DFT results

We ran r2SCAN on the (001) facet of Fe₅Al₆ intermetallic (Immm) (top layer Fe, then 2 Al) and found that its WF is 4.41 eV. When the (100) facet of BaIrIn₄ intermetallic (Pmma) (top layer In, then In and BaIrIn) is calculated with r2SCAN, the WF is 4.15 eV. When the (221) facet of neodymium boride (NdB₄) (P4/mbm) (top layer Nd, then 4 B) is calculated with r2SCAN, the WF is 3.51 eV. We ran r2SCAN on the (001) surface of Cu3AsSe2S2 (C2) (ending in Se over Cu) and found that its WF is 5.60 eV. When the (100) facet of Ru₂FeAl intermetallic (Fm3̄m) (top layer 2 Ru, then FeAl) is calculated with r2SCAN, the WF is 4.28 eV. We ran r2SCAN on the (110) surface of Cu2InSeS2 (Cc) (ending in S over CuSe) and found that its WF is 5.95 eV. We ran r2SCAN on the (010) facet of hafnium boride (Hf₅B₆) (Cmmm) (top layer Hf, then B and B) and found that its WF is 3.53 eV. When the half-Heusler SnNiTh (110) surface (top layer SnNiTh, then SnNiTh) is calculated with r2SCAN, the WF is 3.47 eV. When the (010) facet of yttrium cobalt rhodium silicide (YCo₂RhSi₂) (Imma) (top layer YRh, then Si) is calculated with r2SCAN, the WF is 4.17 eV. We ran r2SCAN on the (010) facet of yttrium rhodium germanide (Y₂Rh₃Ge₅) (Ibam) (top layer Ge, then Rh) and found that its WF is 4.12 eV. When the CsCl-type CoSi (100) surface (Pm3̄m) (top layer half a plane of Si, then Co) is calculated with r2SCAN, the WF is 4.69 eV. Measurements on CoSi (P213) find a work function of 4.87 eV (polycrystal). We ran r2SCAN on the filled skutterudite Os₄NdP₁₂ (211) surface (top layer P, then P, P, P and Os₂P₂) and found that its WF is 5.08 eV.